Computed values

Formula; Space group; System; Functional; Result
ScPd3; P63/mmc, #194; -; DFT (r2SCAN); "quadrupole coupling size (Pd) 79.3 MHz; highest NQR line (Pd) 23.3 MHz"
Ag2CuMnO4; P2/m; -; r²SCAN+U; "electrons per atom (filled shells, Ag 4d) 9.7; band centre from the valence band top (filled shells, Ag 4d) -4.19 eV; electrons per atom (filled shells, Cu 3d) 9.2; band centre from the valence band top (filled shells, Cu 3d) -4.26 eV; electrons per atom (filled shells, Mn 3d) 4.8; band centre from the valence band top (filled shells, Mn 3d) -5.23 eV"
ZrCuAl2; P4/mmm; -; DFT (r2SCAN); mean interband ε2 from 800 to 2500 nm 21
Sm2UN4; Pbam; -; DFT (r2SCAN); energy of formation -1.77 eV/atom
ordered Ba0.5Sr0.5SeO4; R-3, #148; -; DFT (r2SCAN); "energy above hull 52 meV/atom; cohesive energy 4.45 eV/atom; density 4.48 g/cm³"
CaMg3In7; Cmcm, #63; -; DFT (r2SCAN); "mean Bader charge (Ca) 1.26 e; mean Bader charge (Mg) 1.41 e; mean Bader charge (In) -0.78 e"
Rb4LaNp3O12; Im-3m, #229; -; DFT (r2SCAN); "electron density of states mass 7.3 m_e; effective density of conduction states at 300 K 5e+20 per cm³; distance to the next conduction band of its spin 0.00 eV; hole density of states mass 14 m_e; effective density of valence states at 300 K 1.3e+21 per cm³; distance to the next valence band of its spin 0.41 eV"
Fr3AuPo; P63/m, #176; -; r²SCAN+rVV10; states at the Fermi level 0.15 per eV per atom
SrMgF4; P21, #4; -; DFT (r2SCAN); "electron mass (normal to the bc plane) 0.52 m_e; electron mass (along b) 0.56 m_e; electron mass (along c) 0.59 m_e"
CsNb2PS10; Pc, #7; -; r²SCAN+rVV10; "nearest neighbours (P–S) 1.97 Å; nearest neighbours (S–S) 2.03 Å; nearest neighbours (Nb–S) 2.47 Å; nearest neighbours (Cs–S) 3.48 Å"
Ni12SiSb3; P4/mmm, #123; 121Sb Mössbauer spectrum; DFT (r2SCAN); mean isomer shift against InSb 3.00 mm/s
BaHgNiF6; P-31c, #163; -; r²SCAN+U; "mean Bader charge (Ba) 1.76 e; mean Bader charge (Hg) 1.31 e; mean Bader charge (Ni) 1.49 e; mean Bader charge (F) -0.76 e"